DFT results

According to DFT-r2SCAN, a (001)-oriented surface of Ga₂Mg₃Sr (C2/m, no. 12) has a work function of 2.74 eV.